Calculated properties

HfZrO4 (Pc), C on O's site next to a vacancy of O, polar orthorhombic phase, Hf and Zr in alternate (001) planes, charge +3, spin 1/2, on the O site with 1 Hf and 2 Zr at a mean 2.11 Å and the O site with 2 Hf and 1 Zr at a mean 2.11 Å, about C1 symmetry, nucleus: Zr with 7 O at 2.09 to 2.29 Å, 3.18 Å from the atom with the most spin / HSE (remark: the isotropic part is numerically unsure by about 3 MHz; the isotropic part lacks core polarization) / principal ⁹¹Zr hyperfine value (smallest in size): -19.6 MHz / principal ⁹¹Zr hyperfine value (middle in size): -19.8 MHz / principal ⁹¹Zr hyperfine value (largest in size): -28.3 MHz